Calculated properties

Formula, System, Method, Remark, Stable charge across the gap of Si [e]
Si on Hf's site near the interface of HfO2 on Si(001), "Si(001)/a-HfO2, lower interface (#2), 6.2 Å into the HfO2, bonded to 6 O", HISS, one site in one model; shallow levels aren't counted; includes a wider rearrangement of the stack, 0.00
regular Si atom (as a self-trapping site) near the interface of HfO2/nitrided SiO2 on Si(001), "2.9 Å into amorphous SiO2 from interface 3 (second SiO2/HfO2 interface), site bonded to 4 O", TASK, one site in one model; shallow levels aren't counted, 0.00
near-interface O interstitial in SiO2/Si(110), "0.9 Å into the amorphous SiO2 from interface 2, bonded to 2 Si at charge 0", TASK, one site in one model; shallow levels aren't counted; the defect moves or rebonds away from this site, 0.00
a Si dangling bond (backed by two N and one O) with Al in place of the Si near the interface of Si4O5N2 on Si(001), 4.1 Å into the amorphous Si4O5N2 from interface 1, r²SCAN, one site in one model; shallow levels aren't counted, 0.00
near-interface N dangling-bond defect (N bonded to two Si) with additional H in Si3N4/Si(001), "in the silicon, 0.6 Å away from interface 1", HSE06, one site in one model; shallow levels aren't counted; a lower structure may be missing, 0.00